{"formula": "near-interface Si dangling bond (back bonds: 2 N, 1 O) in Si2N2O on Si(001)", "case": "3.4 Å into the amorphous Si2N2O from interface 2, total charge +1, reaction: Si-H + H on an anion → bare Si + H2", "xc": "r²SCAN", "remark": "one path at one site in one model; the bonds that change differ from those named; the reactants have a lower arrangement; only H's modes are counted, with one too many at the saddle; not checked against measurements", "ZPE correction to the forward barrier (H) [eV]": -0.116, "ZPE correction to E_a,fwd with D in place of H [eV]": -0.082, "ΔZPE of the reverse barrier with hydrogen [eV]": 0.011, "zero-point vibrational energy correction to the reverse activation barrier, deuterium isotope [eV]": 0.008, "zero-point vibrational energy (ZPVE) correction to the energy of reaction, with H [eV]": -0.127, "zero-point vibrational energy (ZPVE) correction to the energy of reaction, deuterium case [eV]": -0.090}
{"formula": "silicon dangling bond backed by one germanium, one oxygen and one silicon atom near the interface of HfO2/SiO2 on Si0.5Ge0.5(001) strained to the silicon lattice", "case": "0.7 Å into the Si0.5Ge0.5 from interface 1, the upper (001) face of Si0.5Ge0.5 against SiO2, total charge 0, reaction: Si• + HF → Si-F + H", "xc": "r²SCAN", "remark": "one path at one site in one model; the released atom ends up bonded, not free; only H's modes are counted, with one too many at the saddle; not checked against measurements", "ZPE correction to the forward barrier (H) [eV]": -0.113, "ZPE correction to E_a,fwd with D in place of H [eV]": -0.080, "ΔZPE of the reverse barrier with hydrogen [eV]": -0.002, "zero-point vibrational energy correction to the reverse activation barrier, deuterium isotope [eV]": -0.001, "zero-point vibrational energy (ZPVE) correction to the energy of reaction, with H [eV]": -0.112, "zero-point vibrational energy (ZPVE) correction to the energy of reaction, deuterium case [eV]": -0.079}
{"formula": "oxygen vacancy near the a-HfO2/a-InGaZnO4 interface", "case": "5.7 Å into the amorphous HfO2 from interface 1, total charge 0, reaction: the O vacancy + H2 → 2 H on its cations", "xc": "r²SCAN", "remark": "one path at one site in one model; may include a change elsewhere in the stack; only H's modes are counted; not checked against measurements", "ZPE correction to the forward barrier (H) [eV]": -0.184, "ZPE correction to E_a,fwd with D in place of H [eV]": -0.130, "ΔZPE of the reverse barrier with hydrogen [eV]": -0.176, "zero-point vibrational energy correction to the reverse activation barrier, deuterium isotope [eV]": -0.125, "zero-point vibrational energy (ZPVE) correction to the energy of reaction, with H [eV]": -0.008, "zero-point vibrational energy (ZPVE) correction to the energy of reaction, deuterium case [eV]": -0.006}
{"formula": "oxygen vacancy near the a-Al2O3/a-In3GaZn2O8 interface", "case": "1.3 Å into the amorphous Al2O3 from interface 1, total charge +1, reaction: H in the O vacancy → the vacancy + H on a nearby anion", "xc": "r²SCAN", "remark": "one path at one site in one model; an end point may not be fully relaxed; the reactants have a lower arrangement; only H's modes are counted; not checked against measurements", "ZPE correction to the forward barrier (H) [eV]": -0.057, "ZPE correction to E_a,fwd with D in place of H [eV]": -0.041, "ΔZPE of the reverse barrier with hydrogen [eV]": -0.166, "zero-point vibrational energy correction to the reverse activation barrier, deuterium isotope [eV]": -0.118, "zero-point vibrational energy (ZPVE) correction to the energy of reaction, with H [eV]": 0.109, "zero-point vibrational energy (ZPVE) correction to the energy of reaction, deuterium case [eV]": 0.077}
{"formula": "near-interface Si dangling bond backed by three Si, SiO2 on Si(001)", "case": "0.7 Å into the Si from interface 2, total charge +1, reaction: Si-H + H on an anion → bare Si + H2", "xc": "r²SCAN", "remark": "one path at one site in one model; the reactants have a lower arrangement; only H's modes are counted; the same calculation in HSE06 missed its lab check", "ZPE correction to the forward barrier (H) [eV]": -0.129, "ZPE correction to E_a,fwd with D in place of H [eV]": -0.091, "ΔZPE of the reverse barrier with hydrogen [eV]": 0.033, "zero-point vibrational energy correction to the reverse activation barrier, deuterium isotope [eV]": 0.023, "zero-point vibrational energy (ZPVE) correction to the energy of reaction, with H [eV]": -0.162, "zero-point vibrational energy (ZPVE) correction to the energy of reaction, deuterium case [eV]": -0.115}
{"formula": "Si DB with Si_2O backbonding near the interface of HfO2/SiO2/Si(001)", "case": "0.6 Å into the Si from interface 1, the upper (001) face of Si against SiO2, total charge 0, reaction: Si-H → H in one of that atom's back bonds", "xc": "r²SCAN", "remark": "one path at one site in one model; the end is hardly a minimum; only H's modes are counted, with one too many at the saddle; the same calculation in HSE06 missed its lab check", "ZPE correction to the forward barrier (H) [eV]": -0.033, "ZPE correction to E_a,fwd with D in place of H [eV]": -0.023, "ΔZPE of the reverse barrier with hydrogen [eV]": -0.005, "zero-point vibrational energy correction to the reverse activation barrier, deuterium isotope [eV]": -0.003, "zero-point vibrational energy (ZPVE) correction to the energy of reaction, with H [eV]": -0.028, "zero-point vibrational energy (ZPVE) correction to the energy of reaction, deuterium case [eV]": -0.020}
{"formula": "oxygen atom at a regular site near the amorphous HfO2/amorphous InGaZn4O7 interface", "case": "0.9 Å into the amorphous InGaZn4O7 from interface 2, total charge +1, reaction: O-H → H on another O, sought towards the channel's middle", "xc": "r²SCAN", "remark": "one path at one site in one model; only H's modes are counted, with one too many at the saddle; not checked against measurements", "ZPE correction to the forward barrier (H) [eV]": 0.010, "ZPE correction to E_a,fwd with D in place of H [eV]": 0.007, "ΔZPE of the reverse barrier with hydrogen [eV]": 0.001, "zero-point vibrational energy correction to the reverse activation barrier, deuterium isotope [eV]": 0.001, "zero-point vibrational energy (ZPVE) correction to the energy of reaction, with H [eV]": 0.009, "zero-point vibrational energy (ZPVE) correction to the energy of reaction, deuterium case [eV]": 0.007}
{"formula": "a regular O atom near the interface of amorphous Al2O3 on amorphous InGa3Zn2O8", "case": "2.4 Å into the amorphous InGa3Zn2O8 from interface 1, total charge +1, reaction: O-H → H on another O, sought towards the channel's middle", "xc": "r²SCAN", "remark": "one path at one site in one model; the start is hardly a minimum; only H's modes are counted, with one too many at the saddle; not checked against measurements", "ZPE correction to the forward barrier (H) [eV]": -0.089, "ZPE correction to E_a,fwd with D in place of H [eV]": -0.063, "ΔZPE of the reverse barrier with hydrogen [eV]": -0.107, "zero-point vibrational energy correction to the reverse activation barrier, deuterium isotope [eV]": -0.076, "zero-point vibrational energy (ZPVE) correction to the energy of reaction, with H [eV]": 0.018, "zero-point vibrational energy (ZPVE) correction to the energy of reaction, deuterium case [eV]": 0.013}
{"formula": "Si dangling bond bonded to two Si atoms and one Ge atom near the interface of a HfO2/SiO2 gate stack on strained Si0.75Ge0.25(001), Si0.75Ge0.25 at the in-plane lattice constant of Si", "case": "0.4 Å into the Si0.75Ge0.25 from interface 1, the upper (001) face of Si0.75Ge0.25 against SiO2, total charge 0, reaction: Si-H → bare Si + H in a nearby bond", "xc": "r²SCAN", "remark": "one path at one site in one model; the products have a lower arrangement; only H's modes are counted; the same calculation in HSE06 missed its lab check", "ZPE correction to the forward barrier (H) [eV]": -0.059, "ZPE correction to E_a,fwd with D in place of H [eV]": -0.042, "ΔZPE of the reverse barrier with hydrogen [eV]": -0.073, "zero-point vibrational energy correction to the reverse activation barrier, deuterium isotope [eV]": -0.051, "zero-point vibrational energy (ZPVE) correction to the energy of reaction, with H [eV]": 0.013, "zero-point vibrational energy (ZPVE) correction to the energy of reaction, deuterium case [eV]": 0.009}
{"formula": "regular silicon-silicon bond near the interface of SiO2 on Si0.75Ge0.25(001) biaxially strained to match silicon", "case": "1.6 Å into the Si0.75Ge0.25 from interface 1, total charge +1, reaction: Si-H-Si → Si-Si + H on a nearby anion", "xc": "r²SCAN", "remark": "one path at one site in one model; the products have a lower arrangement; only H's modes are counted; not checked against measurements", "ZPE correction to the forward barrier (H) [eV]": -0.085, "ZPE correction to E_a,fwd with D in place of H [eV]": -0.060, "ΔZPE of the reverse barrier with hydrogen [eV]": -0.176, "zero-point vibrational energy correction to the reverse activation barrier, deuterium isotope [eV]": -0.124, "zero-point vibrational energy (ZPVE) correction to the energy of reaction, with H [eV]": 0.091, "zero-point vibrational energy (ZPVE) correction to the energy of reaction, deuterium case [eV]": 0.064}
{"formula": "unsaturated bond on Ge coordinated by three O atoms close to where nitrided GeO2 meets the Ge(001) surface", "case": "5.1 Å into the amorphous GeO2 from interface 1, total charge +1, reaction: Ge-H + H on an anion → bare Ge + H2", "xc": "r²SCAN", "remark": "one path at one site in one model; a route with other bond changes is lower; a doubtful saddle; no saddle lies above both ends; more than one step, with one saddle converged; only H's modes are counted; not checked against measurements", "ZPE correction to the forward barrier (H) [eV]": -0.172, "ZPE correction to E_a,fwd with D in place of H [eV]": -0.121, "ΔZPE of the reverse barrier with hydrogen [eV]": 0.000, "zero-point vibrational energy correction to the reverse activation barrier, deuterium isotope [eV]": 0.000, "zero-point vibrational energy (ZPVE) correction to the energy of reaction, with H [eV]": -0.172, "zero-point vibrational energy (ZPVE) correction to the energy of reaction, deuterium case [eV]": -0.121}
{"formula": "oxygen vacancy near the a-SiO2/a-InGaZnO4 interface", "case": "1.2 Å into the amorphous InGaZnO4 from interface 2, total charge +2, reaction: H in the O vacancy + H on a nearby anion → the vacancy + H2", "xc": "r²SCAN", "remark": "one path at one site in one model; the bonds that change differ from those named; may include a change elsewhere in the stack; the reactants have a lower arrangement; only H's modes are counted; not checked against measurements", "ZPE correction to the forward barrier (H) [eV]": -0.081, "ZPE correction to E_a,fwd with D in place of H [eV]": -0.057, "ΔZPE of the reverse barrier with hydrogen [eV]": -0.005, "zero-point vibrational energy correction to the reverse activation barrier, deuterium isotope [eV]": -0.004, "zero-point vibrational energy (ZPVE) correction to the energy of reaction, with H [eV]": -0.075, "zero-point vibrational energy (ZPVE) correction to the energy of reaction, deuterium case [eV]": -0.053}